Calculations on NaLuHg2O4 (Pmma) with r2SCAN yield a formation energy of -1.74 eV atom⁻¹.
Calculations on IrOsO2Br4 (C2/m) with optB86b-vdW yield a formation energy of -0.44 eV atom⁻¹.
Measurements on B2O3 (amorphous) find a formation enthalpy of -1245.2 kJ/mol (298 K). Calculations on beta-B2O3 (Cmc21) with r2SCAN+rVV10 yield a formation energy of -2.58 eV atom⁻¹.
With r2SCAN+rVV10, we obtain for LiPbSb2 (P4/nmm) a formation energy of -0.17 eV atom⁻¹.
Calculations on Li3CuCl4 (I4/mcm) with r2SCAN+rVV10 yield a formation energy of -1.71 eV atom⁻¹.
Calculations on KLiPo (P4/nmm) with r2SCAN+rVV10 yield a formation energy of -1.10 eV atom⁻¹.
With r2SCAN, we obtain for SrPd2Cd2 (I4/mmm) a formation energy of -0.44 eV atom⁻¹.
Calculations on CaSnI4 (Pmm2) with optB86b-vdW yield a formation energy of -1.04 eV atom⁻¹.
With r2SCAN+rVV10, we obtain for Na2TlSbS3 (P2_13) a formation energy of -0.85 eV atom⁻¹.
With r2SCAN+rVV10, we obtain for CoSn3PO4 (R3m) a formation energy of -1.46 eV atom⁻¹.
Calculations on LiAlP2S6 (P-31c) with r2SCAN+rVV10 yield a formation energy of -0.78 eV atom⁻¹.
Calculations on PbHfO3 (P4mm) with HSE06 yield a formation energy of -2.56 eV atom⁻¹.
Calculations on Ba2ThSnO6 (R-3) with r2SCAN yield a formation energy of -3.06 eV atom⁻¹.
Calculations on Sr2MgIrO6 (Fm-3m) with r2SCAN yield a formation energy of -2.32 eV atom⁻¹.
Calculations on Tl2HfSnSe4 (C2/c) with r2SCAN+rVV10 yield a formation energy of -0.89 eV atom⁻¹.
With r2SCAN, we obtain for RbBrF6 (R-3m) a formation energy of -1.55 eV atom⁻¹.
With r2SCAN, we obtain for Cr2Ti3CN4 (Immm) a formation energy of -1.31 eV atom⁻¹.
With PBEsol, we obtain for Au4GaSn3Sb (R3m) a formation energy of -0.14 eV atom⁻¹.
Calculations on NaGaCr2O8 (C2/m) with r2SCAN yield a formation energy of -1.93 eV atom⁻¹.
Calculations on AgI2Br2 (R-3m) with vdW-DF3-opt2 yield a formation energy of -0.13 eV atom⁻¹.
With r2SCAN+rVV10, we obtain for Cs2BiF5 (P4/mmm) a formation energy of -2.77 eV atom⁻¹.
With r2SCAN, we obtain for HfTaRe2 (Fm-3m) a formation energy of -0.44 eV atom⁻¹.
With rev-vdW-DF2, we obtain for WI6 (P-31m) a formation energy of -0.07 eV atom⁻¹.
With r2SCAN+rVV10, we obtain for HgNbO3 (P-3) a formation energy of -2.10 eV atom⁻¹.